Calculated properties

1. α-cristobalite SiO2(101) surface with 4.9 single silanol groups per nm², band of the C-C stretch of CH bonded to two C and Ru (the lower in wavenumber of 2 such; one mode per cell) at the reacting site before the step O-Ru(C5H5)* + H2O → O-Ru(OH)* + CpH (earlier: RuCp2 binds at O-H and loses Cp as CpH), cell area 1.6 nm²: rev-vdW-DF2 (remark: such values missed their lab check in r2SCAN+rVV10) harmonic wavenumber 1095 cm-1
2. bare Mo(110), band of the C-C stretch of CH2 bonded to C and Ru (mixed with the C-C stretch of CH3 bonded to C; one mode per cell) at the reacting site after the step Ru(dmbd)(CO)3 → Ru(dmbd)(CO)2* + CO* (dmbd = 2,3-dimethylbutadiene), 1.1 nm² cell: rev-vdW-DF2 (remark: such values missed their lab check in r2SCAN+rVV10; the product may have lower forms) harmonic wavenumber 1257 cm-1
3. zinc-blende CdTe (space group F-43m), P on Te's site next to P on Te's site, charge +1, C2v symmetry, local vibrational mode: the 5th highest of 5, shared by the defect's P and P: r2SCAN harmonic wavenumber 199 cm-1
4. uncovered (111) face of rhodium, band of the antisymmetric deformation of CH3 bonded to N (the higher in wavenumber of 2 such; 2 modes per cell) at the reacting site after the step SiMe3(NMe2) → SiMe3* + NMe2*, cell area 1.0 nm²: r²SCAN+rVV10 (remark: such values missed their lab check in r2SCAN+rVV10; the product may have lower forms) harmonic wavenumber (intensity-weighted mean) 1472 cm-1, harmonic wavenumber with D in place of H 1059 cm-1
5. (001) face of germanium (2×1 structure, rest of the surface covered with H), band of the twist of BH2 bonded to two Ge (mixed with the wag of H bonded to B and Ge; one mode per cell) at the reacting site after the step B2H6(g) → BH3* + BH3(g) (at the two atoms of one dimer (bare Ge and bare Ge)), cell area 2.6 nm²: rev-vdW-DF2 (remark: the product may have lower forms) harmonic wavenumber 931 cm-1
6. wurtzite GaN (space group P63mc), Mg–Be defect pair (Mg_Ga–Be_i), charge +1, Cs symmetry, local vibrational mode: the 3rd highest of 8, mostly of atoms other than the defect's Be, in a phonon gap: PBEsol at r²SCAN's lattice (remark: its lab check passed, but had no case like this) harmonic wavenumber 490 cm-1
7. zincite (ZnO), Al–Mg defect pair (Al_Zn–Mg_Zn), charge +1, Cs symmetry, local vibrational mode: the highest of 9: PBEsol at r²SCAN's lattice (remark: its lab check passed, but had no case like this) harmonic wavenumber 674 cm-1
8. otherwise H-terminated Si(110), band of the bend of SiH bonded to three Si (4 modes per cell) beside the reacting site before the step AsH3(g) → AsH2* + H* (at two bonded surface atoms (bare Ge and bare Ge)), cell area 1.3 nm²: PBEsol harmonic wavenumber (intensity-weighted mean) 590 cm-1
9. cubic InP (space group F-43m), Be–vacancy defect pair (Be_In–V_P), charge +2, C3v symmetry, local vibrational mode: the 3rd highest of 4 found about its light atoms, in a phonon gap: r2SCAN (remark: its lab check passed, but had no case like this; the defect has a further local mode, which wasn't calculated; further local modes may be missing) harmonic wavenumber 257 cm-1, harmonic wavenumber (64-site cell, one k-point) 259 cm-1
10. hexagonal La2O3 (space group P-3m1), Al on La's site next to Sr on La's site, charge -1, C1 but nearly Cs symmetry, local vibrational mode: the 2nd highest of 4, mostly of atoms other than the defect's Al: r2SCAN (remark: its lab check passed, but had no case like this) harmonic wavenumber 664 cm-1, harmonic wavenumber (¹⁸O in place of ¹⁶O at an O 1.80 Å from the defect's Al) 648 cm-1
11. zircon-type ZrSiO4, P–H defect pair (P_Si–H_i), charge 0, Cs symmetry, local vibrational mode: the 3rd highest of 5, a bend or wag of H across its bond to P: RPBE at r²SCAN's lattice (remark: may lie within the host's longitudinal optical band) harmonic wavenumber 1078 cm-1
12. bare Ru(0001), gain peak (mostly the C-O stretch of O bonded to C and Ru) in the infrared difference spectrum (after less before, reacting groups only, field normal to the surface, 20 cm-1 line width) of the step W(CO)5* → W(CO)4* + CO* (earlier: W(CO)6 dissociates at its bond to CO), 1.0 nm² cell: r²SCAN+rVV10 (remark: such values missed their lab check in r2SCAN+rVV10; the product may have lower forms) harmonic wavenumber 1534 cm-1
13. hydroxyl-covered (0001) face of alpha-Al2O3 with 15.3 bridged OH groups/nm², band of the bend of OH bonded to two Al (mixed with the rock of CH3 bonded to Si; the 3rd highest in wavenumber of 3 such; 5 modes per cell) at the reacting site before the step O-SiMe3* + Al2Me6 → O-Al2Me5* + SiMe4 (earlier: SiMe3(NMe2) binds at O-H and loses NMe2 as HNMe2), cell area 1.4 nm²: rev-vdW-DF2 (remark: such values missed their lab check in r2SCAN+rVV10) harmonic wavenumber (intensity-weighted mean) 808 cm-1
14. uncovered (111) face of iridium, band of the symmetric C-H stretch of CH3 bonded to C (the higher in wavenumber of 2 such; one mode per cell) at the reacting site after the step ZnEt2 → ZnEt* + Et*, cell area 1.0 nm²: r²SCAN+rVV10 (remark: such values missed their lab check in r2SCAN+rVV10; noisy force constants; the product may have lower forms) harmonic wavenumber 2985 cm-1, anharmonic wavenumber (Morse estimate) 2854 cm-1, harmonic wavenumber with D in place of H 2145 cm-1
15. 4H-SiC, Ga–Si defect pair (Ga_Si–Si_C), 4H polytype, charge 0, Cs symmetry, local vibrational mode: the 2nd highest of 2, in a phonon gap: RPBE at r²SCAN's lattice (remark: its lab check passed, but had no case like this) harmonic wavenumber 649 cm-1
16. β-Si3N4(0001) with 6.0 NH2 and 6.0 NH per nm², band of the antisymmetric N-H stretch of NH2 bonded to Si (one mode per cell) at the reacting site after the step N-HfCl(NH2)2* + NH3 → N-Hf(NH2)3* + HCl (earlier: HfCl4 binds at N-H and loses Cl as HCl, then NH3 replaces the grafted group's Cl with NH2, releasing HCl (twice)), 1.5 nm² cell: rev-vdW-DF2 (remark: such values missed their lab check in r2SCAN+rVV10; the product may have lower forms) harmonic wavenumber 3466 cm-1
17. zincblende GaP, N–O defect pair (N_P–O_P), charge +1, Cs symmetry, local vibrational mode: the highest of 6, mainly a stretch of Ga-N: RPBE at r²SCAN's lattice harmonic wavenumber (64-site cell, one k-point) 526 cm-1
18. (-111) facet of monoclinic HfO2 hydroxylated to 2.3 terminal and 2.3 bridging OH sites per nm², band of the Mo-Cl stretch of Cl bonded to Mo (mixed with the Hf-O stretch of O bonded to Hf and Mo; Hf-O stretch of OH bonded to two Hf; 2 modes per cell) at the reacting site after the step O-H* + MoO2Cl2 → O-MoO2Cl* + HCl, cell area 1.3 nm²: r²SCAN+rVV10 (remark: such values missed their lab check in r2SCAN+rVV10; the product may have lower forms; less sure, as it couples to atoms that were held) harmonic wavenumber (intensity-weighted mean) 418 cm-1, harmonic wavenumber with D in place of H 415 cm-1
19. ZB GaAs, B–Sn defect pair (B_Ga–Sn_Ga), charge +1, Cs symmetry, local vibrational mode: the 3rd highest of 3: PBEsol at r²SCAN's lattice harmonic wavenumber (64-site cell, one k-point) 476 cm-1
20. amorphous InGaZnO4 slab bearing 6.9 OH per square nanometer of surface, band of the bend of OH bonded to Ga and In (the higher in wavenumber of 2 such; one mode per cell) at the reacting site before the step O-MoO2Cl* + H2O → O-MoO2(OH)* + HCl (earlier: MoO2Cl2 binds at O-H and loses Cl as HCl), cell area 1.2 nm²: rev-vdW-DF2 (remark: such values missed their lab check in r2SCAN+rVV10; one small patch, and a learned potential made the glass) harmonic wavenumber 1097 cm-1
21. uncovered (111) face of silver, gain peak (mostly the antisymmetric deformation of CH3 bonded to N) in the infrared difference spectrum (after less before, reacting groups only, field normal to the surface, 20 cm-1 line width) of the step SiMe3(NMe2) → SiMe3* + NMe2*, cell area 1.2 nm²: r²SCAN+rVV10 (remark: such values missed their lab check in r2SCAN+rVV10; the product may have lower forms) harmonic wavenumber 1481 cm-1